Calculated properties

formula, symmetry, case, theory, remark, CBM effective mass [m₀]
rhombohedral calcium titanium oxide, No. 148, -, PBEsol, doubtful, 2.66
6R-PbI2, R-3m, "sheet, 3 layers", r2SCAN+rVV10, doubtful: the result may have an error that comes from the set-up or the analysis, 0.29
monoclinic BiSbS3, No. 8, -, LDA, -, 0.20
rhombohedral InGaSe3 (indium gallium selenide), No. 160, -, PBE+D3(BJ), -, 0.09
triclinic Hf2S2TeSe, No. 2, -, LDA, doubtful: the gap is so narrow that the bands may be inverted, 0.46
trigonal HfSSe, No. 156, "two-dimensional (2D) nanosheet, 2 layers", PBE+D3(BJ), -, 0.38
Na3BaSr2P3, Amm2, -, PBE+D3, -, 0.16
trigonal MgPb2Br6 (magnesium lead bromide), No. 162, -, PBEsol, -, 0.35
trigonal In2GaAl3P6 (indium gallium aluminum phosphide), No. 157, -, PBE+D3(BJ), doubtful, 0.35
orthorhombic stannous oxide, No. 31, "two-dimensional (2D) nanosheet, 2 layers", rev-vdW-DF2, -, 0.45
trigonal WSSe, No. 164, -, r2SCAN+D3(BJ), -, 0.53
orthorhombic SnSi2C3, No. 44, -, PBE, -, 0.29